## ordered Sn0.2Si0.8C (R3m, no. 160), -2.4% [1-100] uniaxial strain, lateral dimensions fixed
PET-OMat-S (machine-learned potential) results
energy relative to the unstrained cell: 8.498 meV/atom
uniaxial stress, positive in tension: -9.837 GPa